PBEsol gives Fe4CoPd2Ni (space group I4/mmm) (+1.2% biaxial strain in the (001) plane) a net spin moment of 1.74 μB per atom.